First-principles data

formula	space group	system	theory	mean outward NN displacement Δr around the defect [angstrom]	maximum change in position of a host atom [angstrom]
ScCu2InO4	P-3m1	neutral Cu vacancy, 32-atom cell	DFT-PBEsol	0.087	0.143
Ni3PtSi4	Pm, monoclinic	neutral antisite platinum on the nickel sublattice (site 2 of 3), 32-atom cell	DFT-r2SCAN	0.068	0.112
AlB2P3	Cmc21, orthorhombic	neutral antisite phosphorus on the boron sublattice, 72-atom cell	DFT-PBE	0.219	0.343
ZrWAl6	C2/m	neutral Zr-on-Al antisite (next to 8 Al, 3 W and 1 Zr), under +1% of biaxial strain in the (001) plane ({101} on the underlying tetragonal axes), 24-atom cell	DFT-PBEsol	0.041	0.196
Nb3W2C2N3	P3m1, trigonal	neutral vacant carbon site (site 1 of 2), 40-atom cell	DFT-PBE	0.011	0.025
Nb2AlC MAX phase	P63/mmc, hexagonal	neutral vacant carbon site, 32-atom cell	DFT-PBE	0.009	0.019
W2MoS5Te	Cm	neutral S vacancy (site 1 of 5), 27-atom cell	r2SCAN+D3(BJ)	-0.021	0.082
WMoSSe3	P3m1, trigonal	neutral antisite molybdenum on the sulfur sublattice, 24-atom cell	rev-vdW-DF2	-0.056	0.076
rhombohedral vanadium sesquioxide	-	neutral vacant oxygen site, 40-atom cell	DFT-PBEsol	-0.046	0.067
ZnSiN2	R3m	neutral Zn-on-Si antisite, under -1.2% of biaxial strain in the (0001) plane (on the ordered crystal's own axes), 28-atom cell	DFT-PBEsol	0.219	0.223
Ta2Nb3CN4	Cm, monoclinic	neutral vacant niobium site (next to 3 C and 3 N), 30-atom cell	DFT-PBEsol	0.132	0.144
CdZn5	P-6m2, hexagonal	neutral vacant zinc site (site 3 of 3), 24-atom cell	DFT-r2SCAN	-0.067	0.134